Calculated properties

SevenNet-0 (machine-learned potential) predicts that PtRu5CoNb5 (Imm2) (remark: doubtful: it relaxed to a cell whose proportions differ from the given one's by over 8%) has a V/N of 15.6 A^3/atom.
SOGGA predicts that a (100)-oriented surface of SrRbCl3 (Pnma) (film thickness 7.9 Å) (remark: doubtful: it includes the strain energy of another functional's geometry) has a γ_surf of 0.25 J m⁻².
r²SCAN gives a neutral missing Cs atom in cubic perovskite cesium cadmium chloride (calculated in a cell of 40 atoms) (remark: doubtful) a total spin magnetic moment of the cell of 0.996 Bohr magnetons.
HSE06+D3(BJ) predicts that Ta2NbMo2S10 (P1) has an average DOS within approximately ±0.4 eV of the Fermi level of 0.252 states/eV per atom.
r2SCAN+D3(BJ)-ATM gives a neutral missing P atom (site 5 of 7) in Al2Ga2In3P7 (R3m) (42-atom cell, chemical potentials of the pure elements) (remark: doubtful: it includes the strain energy of another functional's geometry) a formation energy of 3.44 eV.
r²SCAN predicts that Sn substituting for In in Ba3InSe4Cl (I4/mcm) (1 in 4) has an a of 8.609 Å, a unit-cell parameter c of 15.31 Å, a ⟨d_NN⟩ (dopant site, 4-fold coordination) of 2.635 Å and a volumetric strain based on volume per atom of 0.747 %.
GGA-PBEsol gives a (11-20)-oriented surface of ordered Ba0.5Sr0.5CuSi (P-3m1) (film thickness 4.1 Å) an average DOS within approximately ±0.2 eV of the Fermi level of 1.022 states/eV per atom.
SG4 gives In substituting for Ag (site 1 of 2) in SnAg2Au (I-4m2) (1/16 substitution) (remark: doubtful: it includes the strain energy of another functional's geometry) an energy of substitution of 0.58 eV.
r²SCAN predicts that SnCr6Nb2 (Immm) has a mean bond length at the Cr site for 14-fold coordination of 2.781 Å.
HSE gives a (11-20)-oriented surface of InZnF6 (R-3) (film thickness 13.2 Å) an average DOS within approximately ±0.2 eV of the Fermi level of 0.503 states/eV per atom.
rVV10 gives a sheet of TaW2S6 (Cm) (1 layer) an E_f of -0.89 eV atom⁻¹.
HSE gives SnIn3Al4Cu4Sc4 (Immm) a V/N of 18.1 A^3/atom.
OFR2 gives Br substituting for O in α-tin monoxide (1/16 substitution) an average DOS within approximately ±0.4 eV of the Fermi level of 0.117 states/eV per atom.
PET-OMat-S (machine-learned potential) predicts that Ta substituting for Nb in TiNbCN (I41md) (1 in 8) has an energy of substitution of -0.33 eV.
r²SCAN gives a neutral missing Pt atom (site 2 of 3) in Pt5W (Cmmm) (calculated in a cell of 36 atoms) an average outward movement of the atoms coordinating the defect site of -0.056 Å and a maximum host-atom displacement of 0.181 Å.
optB88-vdW gives a (001)-oriented surface of CrLaS3 (Pnma) (film thickness 19.4 Å) a total magnetic moment per atom of 0.60 μ_B/atom.
r2SCAN+D3(BJ)+SOC predicts that I substituting for S (next to 2 Cu and 2 Pt) in CuPt2S4 (P-1) (1/24 substitution) has a calculated largest energy gap near the Fermi level of 0.302 eV and a calculated highest occupied to lowest unoccupied eigenvalue gap of 0.000 eV.
PBEsol+DMFT predicts that a (110)-oriented surface of ZnPd4Pt4 (I4/mmm) (film thickness 5.8 Å) has a largest lasting magnetic moment of any d shell in the paramagnetic regime of 0.057 Bohr magnetons, a highest instantaneous on-site magnetic moment of the d electrons of 0.704 Bohr magnetons and a quasiparticle mass renormalization of 1.046.
MACE-MPA-0 (machine-learned potential) predicts that Ni4PtFe3 (P-1) has a V/N of 12.0 A^3/atom.
GGA-PBEsol gives a (110)-oriented surface of InTlF3 (C2/m) (film thickness 12.5 Å) an EA of 3.57 eV.
optB88-vdW gives Pt4SSe2Te5 (P3m1) an average DOS within approximately ±0.4 eV of the Fermi level of 0.354 states/eV per atom.
PBEsol+DMFT gives Ir substituting for Co (next to 4 Al and 4 Co) in AlCo3 (Fm-3m) (1/24 substitution) a largest lasting magnetic moment of any d shell in the paramagnetic regime of 1.600 Bohr magnetons and a highest instantaneous on-site magnetic moment of the d electrons of 1.872 Bohr magnetons.
HSE gives a neutral missing Sc atom (3-fold site) in Sc3P2Bi (P63/mmc) (calculated in a cell of 36 atoms) an average DOS within approximately ±0.4 eV of the Fermi level of 0.265 states/eV per atom.
HSEsol predicts that a thin film exposing the (001) face of TiNa2O3 (approximately 8 Å thick) has an EA of 1.21 eV.
r²SCAN gives a neutral Ti vacancy (site 3 of 3) in Ti3S5Te (P3m1) (36-atom cell, from the pure elements) (remark: doubtful: it includes the strain energy of another functional's geometry) a formation energy of 4.30 eV.
r²SCAN gives a (001)-oriented surface of CuZrSi (Pnma) (film thickness 7.2 Å) an average distance from each atom to its closest neighbor of 2.516 Å, a slab thickness d between the centres of the outermost atoms of 6.189 Å and a shortest interatomic distance d_min of 2.393 Å.
DFT-LDA predicts that Pd6InSb (P-6m2) (remark: doubtful: it includes the strain energy of another functional's geometry) has an E_f of -0.43 eV atom⁻¹.
r²SCAN gives vanadium substituting for Hf in Co6Hf2B (P4/mmm) (1/8 substitution) (remark: doubtful) an average DOS within approximately ±0.4 eV of the Fermi level of 0.485 states/eV per atom, a DOS spin polarization near E_F of -67.70 %, a total spin magnetic moment of the cell of 10.93 Bohr magnetons and a maximum site-projected spin moment of 1.251 Bohr magnetons.
GGA-PBEsol predicts that Ti substituting for Zr in Bi2VZr3Hf3 (P31m) (1/9 substitution) (remark: doubtful: the cells may differ in a second way, such as a distortion that only some of them made, so their differences needn't come from the stated change) has an average DOS within approximately ±0.4 eV of the Fermi level of 0.800 states/eV per atom.
MS-B86bl gives Se substituting for Br (5-fold site) in BeCsBr3 (C2/m) (1/24 substitution) a total spin magnetic moment of the cell of 1.002 Bohr magnetons and a maximum site-projected spin moment of 0.521 Bohr magnetons.
r²SCAN gives F substituting for O (site 2 of 2) in TiNa2TeO6 (R3) (1/18 substitution) a total spin magnetic moment of the cell of 1 Bohr magnetons and a maximum site-projected spin moment of 0.160 Bohr magnetons.
DD-r2SCANH gives a neutral H interstitial in SrMnTeO6 (P312) (27-atom cell) (remark: doubtful) a calculated largest energy gap near the Fermi level of 2.009 eV.